First-principles data

rhombohedral BaTiO₃, at a pressure of 10 GPa | GW (G0W0@LDA) | calculated Eg: 3.61 eV; vs experiment: BaTiO3 (P4mm): band gap 3.3 eV (n-type)